Simulation summary

| Crystal | Space group | System | Functional | Remark | Substitutional energy [eV] |
|---|---|---|---|---|---|
| Pd3Cu7 | P-1 | Zn substituting for Pd (next to 12 Cu), 1 in 9 | PET-OMat-S (machine-learned potential) | - | 0.05 |
| Hf5Se4 | I4/m | Br substituting for Se (Br_Se), 1 in 12 | r²SCAN | - | 1.37 |
| Mg2Pt3Si | R-3m | Cu substituting for Mg, 1 in 8 | GGA-PBEsol | - | 1.57 |
| Cd3Tl2Sb3 | P-1 | Pb substituting for Sb (next to 3 Cd and 1 Sb), 1 in 12 | SCAN+rVV10 | doubtful: it includes the strain energy of another functional's geometry | 0.48 |
| WMo3Se4Te4 | Pmm2 | In substituting for Mo (In_Mo) (site 3 of 3), 1 in 6 | rVV10 | doubtful | 3.35 |
| Ca5Zn3 | Fmmm | Ag substituting for Zn (Ag_Zn) (site 2 of 3), 1 in 12 | r2SCAN+SOC | doubtful: it includes the strain energy of another functional's geometry | -0.16 |
| L10 AuCu | - | Pb substituting for Au (Pb_Au), 1 in 16 | HSE | doubtful: it includes the strain energy of another functional's geometry | 0.83 |
| TiNb4C4 | I4/m | B substituting for C (B_C), 1 in 16 | r2SCAN+D3(BJ)-ATM | - | 0.32 |
| LaCu4Ga | F-43m | Zn substituting for Cu (Zn_Cu), 1 in 16 | r²SCAN | - | 0.23 |
| ZnIn6GeN8 | Pm | Cd substituting for In (Cd_In) (site 6 of 6), 1 in 12 | HSE | doubtful: it includes the strain energy of another functional's geometry | 2.74 |
| chalcopyrite ZnGeAs2 | - | Se substituting for Ge (Se_Ge), 1 in 8 | HSE | doubtful: it includes the strain energy of another functional's geometry | 2.25 |
| trirutile Ta2VO6 | - | Cl substituting for O (Cl_O) (site 2 of 2), 1 in 24 | r2SCAN+rVV10 | not the ground state; doubtful: it includes the strain energy of another functional's geometry | 4.34 |
| YRhAu2 | P4/mmm | Lu substituting for Y (Lu_Y), 1 in 8 | r2SCAN+SOC | - | -0.15 |
| C54 RuAl2 | - | Mo substituting for Ru (Mo_Ru), 1 in 8 | PET-OMat-S+D3(BJ) (machine-learned potential) | - | 1.58 |
| Sr2Pd3InGe4 | C222 | Al substituting for Ge (site 2 of 3), 1 in 12 | MS0 | doubtful: it includes the strain energy of another functional's geometry | -0.28 |
| LaRhSn | P31m | Ga substituting for Sn (Ga_Sn), 1 in 9 | HSE | - | 0.40 |